formula & system & theory & remark & result \\
\hline
α-quartz SiO2(0001) with 9.7 geminal silanols per nm² & etch step (*O)2Si(OH)2 + H2O(g) + H2O(g) → (*O)Si(OH)3 + *OH + H2O(g) (H2O breaking the Si-O back bond, with a second H2O as the proton's relay), 1.44 nm² cell & r2SCAN+rVV10 & - & position of the slab's highest filled level prior to reaction, with the vacuum level set to zero -8.38 eV; vacuum-aligned LUMO level of the starting slab -1.92 eV; position of the slab's highest occupied electronic level after the step and loss of any gaseous product (vacuum level set to zero) -8.22 eV; vacuum-referenced energy of the slab's lowest unoccupied state after reaction and desorption of any volatile product -1.87 eV \\
a-InGaZnO$_{4}$ at a low density of 5.24 g/cm³ & O atom (neighbours Zn at 2.04 Å (which has 4 O), Zn at 2.09 Å (4 O), Zn at 2.09 Å (4 O), In at 2.18 Å (5 O); 2.44 Å from the defect) at interstitial H (charge 0; as H on metal; nearest metals Zn at 1.7 Å, In at 2.2 Å, Zn at 2.5 Å, Ga at 2.8 Å and In at 3.1 Å) & r2SCAN meta-GGA & a learned potential made the glass; the structure isn't a minimum in HSE06; this form is never the stable one in HSE06 & s-channel spin population in the atom's projector augmented-wave sphere 0.005 electrons; α minus β p-electron population in the atom's PAW sphere 0.131 electrons \\